DFT results

r2SCAN run on amorphous In-Ga-Zn-O (In:Ga:Zn = 3:1:2), Zn atom (with a share of the trapped electrons; neighbours O at 2.05, 2.11, 2.11 and 2.33 Å; nearest metal Ga at 2.41 Å; 5.27 Å from the defect) at interstitial H (charge -1; as a hydroxyl; nearest metals Ga at 2.3 Å, In at 2.6 Å, In at 2.8 Å, In at 2.8 Å and Ga at 3.0 Å) (remark: not checked against measurements; a learned potential made the glass; it may ionize in a larger cell; metals trap two of the electrons, and in HSE06 such forms are almost never as stable as charge +1; without the cell's charged background, about 0.2 eV higher per unit of positive charge; with the core hole its sign may differ) finished: initial-state Zn 1s binding-energy shift (relative to its element's mean in the defect-free film) = 0.37 eV, initial-state Zn 1s binding-energy shift (relative to the same atom without the defect) = 0.22 eV
r2SCAN run on amorphous In-Zn oxide (In:Zn = 1:1), Zn atom (bonded to 4 O; 3.39 Å from the defect) at an O vacancy (charge 0; the missing O was bonded to 1 In and 2 Zn; nearest metals Zn at 1.7 Å, In at 1.8 Å, Zn at 2.3 Å, Zn at 3.4 Å and Zn at 3.5 Å) (remark: not checked against measurements; a learned potential made the glass; the structure isn't a minimum in HSE06; with the core hole its sign may differ) finished: initial-state Zn 1s binding-energy shift (relative to its element's mean in the defect-free film) = 0.07 eV, initial-state Zn 1s binding-energy shift (relative to the same atom without the defect) = 0.04 eV